Simulation summary

| Compound | Case | Method | Remark | ¹⁷O QCC (C_Q) [MHz] |
|---|---|---|---|---|
| amorphous InGaZnO4 | O atom (bonded to 2 In and 1 Zn; 3.68 Å from the defect) at an O vacancy (charge 0; the missing O was bonded to 3 In; nearest metals In at 1.7 Å, In at 1.8 Å, In at 2.1 Å, Zn at 3.1 Å and In at 3.2 Å) | HSE06 on r²SCAN geometries | such values missed their lab check; a learned potential made the glass | 3.72 |